DFT results

r2SCAN+rVV10 run on NNbS₄ (P1̄) finished: formation energy per atom = -0.61 eV per atom
PBE run on Na3Li2BO4 (C2/c) finished: formation energy per atom = -1.77 eV per atom
r2SCAN+rVV10 run on AuO₂Sc (P6₃/mmc) finished: formation energy per atom = -2.46 eV per atom
r2SCANh run on AuKO₂ (Cmce) finished: formation energy per atom = -0.87 eV per atom